Simulation summary

Within r²SCAN, monoclinic MgSc2S4 (space group No. 12) is found to have a formation energy per atom of -2.04 eV/atom. Ba2LaF7 (space group Immm) was studied in PBE0, where its formation energy per atom equals -4.17 eV/atom. monoclinic NiSbAs (space group No. 9) was studied in r²SCAN, where its formation energy per atom equals -0.09 eV/atom. triclinic NiMo6S8 (space group No. 2) was studied in r²SCAN, where its formation energy per atom equals -0.70 eV/atom.